| Crystal | Symmetry | Functional | Reflectivity (450 nm) [%] | Reflectivity (550 nm) [%] | Reflectivity (633 nm) [%] | Reflectivity (650 nm) [%] |
|---|---|---|---|---|---|---|
| ordered CaMg1.5Zn0.5 | P6_3/mmc | r2SCAN | 72 | 75 | 79 | 79 |
| TiFeNiSn | F-43m | r2SCAN | 50 | 48 | 48 | 47 |
| SrIr2 | P6_3/mmc | r2SCAN | 59 | 62 | 62 | 62 |
| Ca2Ni6AlSi | R-3 | r2SCAN | 52 | 56 | 56 | 56 |
| Y2MgCo2 | P4/mbm | r2SCAN | 60 | 56 | 57 | 57 |
| ScZrSe3 | C2/m | r2SCAN | 34 | 29 | 22 | 21 |
| AuBe | P2_13 | r2SCAN | 50 | 63 | 69 | 71 |
| ZrTiFe4 | F-43m | r2SCAN | 53 | 64 | 61 | 62 |
| AgZnAl4 | C2/m | r2SCAN | 81 | 81 | 81 | 81 |
| HfNb2Pd | P4mm | r2SCAN | 56 | 62 | 65 | 64 |
| Ba2Ag5Zn3 | P-4m2 | r2SCAN | 65 | 73 | 69 | 69 |
| TiCo2Pd | P4/mmm | r2SCAN | 67 | 65 | 61 | 61 |